reaction Ru(C6H6)(tmm)* → Ru(CH2C(CH)CH2)(C6H6)* + H* on Ru(0001), tmm: trimethylenemethane by RPBE//rev-vdW-DF2 (remark: the reactant is unbound in this method, so this means little) => Ea from the adsorbed reactant 0.40 eV
a-In-Ga-O (cation ratio In:Ga = 1:1), O atom (neighbours Ga at 1.83 Å (which has 4 O), Ga at 1.83 Å (4 O), In at 2.11 Å (6 O)), no defects, quench #1, broadening = 1 eV, energy calibrated to expt. ZnO peak by r2SCAN with half a core hole (remark: not checked against measurements; a learned potential made the glass) => oxygen K-shell absorption cross-section σ at the spectrum's only peak 1.60 Mb
methylated amorphous SiO2 (a model of SiOCH), with 2.8 Si-CH3 and 1.4 OH per nm², reaction C4H12NSi* + H2 → C4H13NSi + H* at a full inhibitor layer of bis(dimethylamino)dimethylsilane (bound by SiMe2(NMe2)2 + H* → SiC4H12N* + C2H7N; 0.7 per nm²), 1.45 nm² cell by r2SCAN+rVV10 (remark: one patch of a glass that a learned potential made; the slab may have a lower form) => dTS(Si–H) of the bond formed in the reaction 1.78 Å, dTS(H–O) of the bond formed in the reaction 1.36 Å, H-H separation in the transition state, bond broken in the reaction 0.90 Å, Si–O separation at the saddle point for the bond that breaks 2.16 Å, TS imaginary frequency (lower bound) 846 cm⁻¹, ZPE contribution to the energy of the transition state measured from the separated reactants 0.13 eV
the Al vacancy on Al/Cu-terminated θ-CuAl2(101), top atoms shifted to the lowest form found in the cut's own cell by PBEsol (remark: not checked against measurements; its lowest form is Al vacancy plus Al on Cu's site plus Cu on Al's site; this form of the face wouldn't be stable in equilibrium) => effective formation energy at 300 °C relative to the stoichiometric bulk crystal 0.03 eV
freestanding β-phase ZrNCl monolayer with one Cl atom replaced by Zr by r2SCAN+rVV10 (remark: a further charge may be stable) => most stable charge state for EF at midgap 2 e
bulk Co (space group P63/mmc), etch reaction Co(s) + 3 PF3(g) → Co(PF3)3(g) by r2SCAN+rVV10 => overall energy of reaction per atom etched 0.20 eV
Pca2_1 ZrO2 (101) slab in vacuum (8 cation layers), polar axis [001], H2O-covered surfaces (4 H2O/37 Å² each) by r2SCAN on r2SCAN+rVV10 geometries (remark: the same calculation in r2SCAN+rVV10 missed its lab check; includes the effect of the field from its faces' net charge; it may have no barrier to the lower form; only metastable) => reaction energy per H2O taken up by the bare film (negative if exothermic) -1.298 eV
gaseous PtCl4 by PBE0-D3(BJ) => molecular dipole 0.00 D, E_HOMO -8.70 eV, theoretical HOMO-LUMO separation 2.26 eV, E_ZPE 13.6 kJ mol⁻¹, standard entropy S° at 298 K 372 J/(mol K), harmonic wavenumber of the strongest infrared band 403 cm⁻¹
gaseous CrO2(OH)⁻, triplet, anion of: hydroxodioxochromium by ωB97X-D3(BJ) => ZPE 0.498 eV, lowest harmonic frequency 154 cm⁻¹, highest harmonic frequency 3906 cm⁻¹
a shorted capacitor of tetragonal (P4mm) BaTiO3 (001) between Pd(001) electrodes, 17 cation planes thick, ending in BaO, fcc Pd strained to fit the film, abrupt single-domain model, at the interface that the polarization points away from by r2SCAN+rVV10 (remark: not checked against measurements) => number of contacts per unit area between film O and electrode Pd atoms 6.4 per nm², shortest O(film)–Pd(electrode) distance 2.12 Å, interatomic distance averaged over O(film)···Pd(electrode) contacts 2.12 Å, number of contacts per unit area between film Ba and electrode Pd atoms 31.8 per nm², shortest Ba(film)–Pd(electrode) distance 2.83 Å, interatomic distance averaged over Ba(film)···Pd(electrode) contacts 3.51 Å
[MoO3(C2H4NO2)(C2H5NO2)]⁻ dissolved in water, distorted octahedral, singlet, ligand bound by 1 amine N and 2 carboxyl O, protonated at amine N; ligand, in any protonation state: glycinate by ωB97M-V/SMD//B3LYP-D4 with no outer waters => E_HOMO -9.947 eV, LUMO level (possibly a diffuse orbital) 0.738 eV, solvation energy ΔE_solv in implicit solvent -442.3 kJ mol⁻¹, dipole moment about the center of mass 22.86 D
wurtzite Al0.67Sc0.33N with Hf on 4.17% of the cation sites and C on 4.17% of the anion sites, stress-free, one quasi-random Al30Sc16Hf2C2N46 cell by LDA (remark: not checked against measurements) => a 3.289 Å, c-axis lattice parameter 4.855 Å
diamond cubic Si (space group Fd-3m), N on Si's site next to Te on Si's site, charge +1, C3v symmetry, local vibrational mode: the only one, 2-fold degenerate by RPBE at r2SCAN's lattice => harmonic frequency calculated in the 64-atom host supercell with one k-point 672 cm⁻¹
pristine Cu2O(111), ordered monolayer of the carboxylic acid C12H24O3 (R-COOH → RCOO* + H*, R = 11-hydroxyundecyl, H* on a surface anion) by optB88-vdW on rev-vdW-DF2 geometries (remark: not checked against measurements; a non-stoichiometric surface may be more stable; a small difference, which magnifies errors; at one density or more, not every molecule is bonded to the surface; at one density or more, protons moved, so the layer isn't quite the equation's product; at one density or more, includes a rearrangement of the surface) => incremental reaction energy per added molecule (3.23 → 4.84 nm⁻², negative if exothermic) -2.5 eV
W (wolfram) (space group Im-3m, no. 229), uniaxial tension along [111] superimposed on a constant hydrostatic pressure of 4 GPa, other stress components relaxed, stress and strain relative to the hydrostatic state by r2SCAN (remark: not checked against measurements) => theoretical tensile strength, taken at the first true-stress peak 45.1 GPa, engineering tensile strain at peak stress 25 %
hydroxylated bixbyite In2O3(111) (3.4 bridging OH/nm²) after adsorption of 0.6 HCl/nm², removal of one surface atom as H2O(g), surface area of 1.78 nm² per cell by HSE06//r2SCAN+rVV10 (remark: not checked against measurements; a rebuilt layer, which a real surface needn't reach; an upper bound) => E_rem, lowest value among the sites found, any ligands sourced from the surface 0.93 eV
gaseous FeH2(CO)2⁻, doublet, anion of: dicarbonyldihydridoiron by r2SCAN-D4//ωB97X-D3(BJ) => electronic energy of the quartet relative to the doublet 0.83 eV
amorphous Ga-Zn oxide (Ga:Zn = 1:1), Ga atom (bonded to 4 O; 2.98 Å from the defect) at interstitial H (charge -1; as H on metal; nearest metals Ga at 1.6 Å, Zn at 2.4 Å, Ga at 3.0 Å, Ga at 3.2 Å and Zn at 3.3 Å) by HSE06 on r2SCAN geometries (remark: such values missed their lab check; a learned potential made the glass; usually not the lowest form at this charge) => gallium-71 quadrupolar coupling C_Q 21.5 MHz
clean Rh(111) surface, surface Rh atom (bonded to 9 Rh, and to O of the adsorbate; 0.1 Å above the adsorbate-free surface's top heavy atom) beside reacted HCOOH (split into CHO2 (on Rh) and H (on Rh)), adsorbed at an areal density of 1.01/nm² by RPBE ΔSCF on r2SCAN+rVV10 geometries (remark: other products may be lower) => Rh 3d5/2 BE (vs. EF, one-point calibration to experiment) 307.04 eV, ΔBE(Rh 3d5/2) vs. the substrate peak -0.18 eV
GeH4/Ta(110), clean surface, coverage 0.81 per nm², reacted: split into GeH (on Ta) and 3 × H (on Ta), 3 Ge-H bonds opened by rev-vdW-DF2 => shortest adsorbate–surface Ge–Ta distance 2.58 Å
LaCuSb2 (space group P4/nmm, no. 129), cell and coordinates from the r²SCAN meta-GGA by r2SCAN (remark: without dispersion, so weakly bound layers or chains may lie too far apart) => ballistic conductance per unit area across the (001) plane 0.103 ×10¹⁵ S/m², ballistic conductance per unit area across the (100) plane 0.449 ×10¹⁵ S/m², ballistic conductance per unit area across the (110) plane 0.391 ×10¹⁵ S/m², ballistic conductance per unit area across the (101) plane 0.418 ×10¹⁵ S/m², ballistic conductance per unit area across the (111) plane 0.377 ×10¹⁵ S/m²
amorphous Ga2O3 (a-Ga2O3), O atom (of a hydroxyl; neighbours Ga at 1.90 Å (which has 5 O), Ga at 2.01 Å (6 O); H at 0.969 Å; 0.97 Å from the defect) at interstitial H (charge +1; as a hydroxyl; nearest metals Ga at 2.3 Å, Ga at 2.6 Å, Ga at 2.7 Å, Ga at 2.8 Å and Ga at 2.9 Å) by HSE06 on r2SCAN geometries (remark: such values missed their lab check; a learned potential made the glass; includes a lasting rearrangement of the glass) => oxygen-17 quadrupolar coupling C_Q -7.17 MHz, asymmetry parameter η of the electric field gradient tensor 0.54
isolated system of one neutral beryllium atom and one neutral sodium atom, lowest state found, E(AB) − E(A) − E(B) by scalar-relativistic LDA (remark: not checked against measurements) => interaction energy ΔE_int at 1.2 Å 8.153 eV, interaction energy ΔE_int at 1.3 Å 6.315 eV, interaction energy ΔE_int at 1.4 Å 4.935 eV, interaction energy ΔE_int at 1.5 Å 3.844 eV, interaction energy ΔE_int at 1.6 Å 2.961 eV, interaction energy ΔE_int at 1.8 Å 1.680 eV
aqueous species ScCl(H2O)7²⁺, square antiprismatic, singlet by B3LYP-D4/C-PCM with no outer waters => bond distance R(Sc–Cl) 2.548 Å, shortest Sc–O(water) distance 2.230 Å, maximum Sc–O(water) bond length 2.291 Å
gaseous AlH2(NiPr2) by PBE0-D3(BJ) => d(Al-H), centre to ligand 1.583 Å, d(Al-N), centre to ligand 1.776 Å, intrinsic atomic orbital partial charge on the central aluminum 0.77 e, net Bader charge on the Al center 2.27 e
Ta4N3 (space group I4/mmm, no. 139), W diffusing by the vacancy mechanism, ordered-alloy cell, substitutional defect at Ta as a complex with a Ta monovacancy by r2SCAN => QB(W, TS) from Bader charge analysis 1.01 e, transition-state tungsten magnetic moment 0.0 μ_B, saddle-point relaxation volume -4.0 Å3, nearest tungsten-nitrogen distance at the transition state 2.18 Å, nearest tungsten-tantalum distance at the transition state 2.79 Å
Cr diffusion in fcc Au (bulk) by RPBE (remark: the same calculation in r2SCAN missed its lab check) => Q (formation + migration) 1.09 eV
a-Si3N4 with an areal density of 4.3 per nm² for NH2 and 4.3 per nm² for NH, Mo(CO)6 adsorbed on a full inhibitor layer of methanesulfonic acid (bound by MeSO3H + NH2* → CH3SO3* + NH3; 3.4 per nm²), less one molecule per cell,, A = 1.16 nm² per cell by HSE06-D3(BJ)//r2SCAN+rVV10 (remark: not checked against measurements; one patch of a glass that a learned potential made; the slab has a lower form) => adsorption energy of the intact molecule, negative when bound -0.77 eV
Zn at the coincidence interface of Ru(0001) with bcc Ta(110), most stable site, one solute atom per 0.76 nm², matched at 6:5 surface cells, rotated by 19.5°, Ta strained by 0.2% and -1.8% by r2SCAN (remark: an idealized interface, with no sites tried inside the Ta) => shortest Zn–Ru interatomic distance involving the solute 2.57 Å, shortest Zn–Ta interatomic distance involving the solute 2.67 Å, Bader charge on the Zn solute atom 0.08 e, V_Voronoi of the Zn solute 14.5 Å3
gaseous SiH2(NEtMe)⁻, singlet, anion of: (ethylmethylamido)dihydridosilicon by ωB97X-D3(BJ) => smallest silicon–hydrogen internuclear separation (central atom to ligand) 1.543 Å, largest Si–H separation between centre and ligand 1.565 Å, distance between the silicon and nitrogen atoms 1.829 Å, θ(H–Si–H) 93 deg, min ∠H-Si-N 97 deg, max. bond angle H-Si-N 99 deg
gas-phase dissociative ionization e⁻ + Ga(iPr)3 → Ga(iPr)2⁺ + iPr + 2 e⁻ by ωB97M-V//ωB97X-D3(BJ) (remark: not checked against measurements) => thermodynamic threshold energy at 0 K 8.41 eV
amorphous InGaZnO4 (a-InGaZnO4), Ga atom (neighbours O at 1.85, 1.86 and 1.97 Å; H at 1.55 Å; nearest metal Ga at 2.99 Å; 1.55 Å from the defect) at interstitial H (charge -1; as H on metal; nearest metals Ga at 1.6 Å, Zn at 2.9 Å, Ga at 3.2 Å, In at 3.2 Å and Ga at 3.3 Å) by r2SCAN (remark: such values missed their lab check; a learned potential made the glass; usually not the lowest form at this charge) => gallium-71 quadrupolar coupling C_Q 36.7 MHz, asymmetry parameter η of the electric field gradient tensor 0.44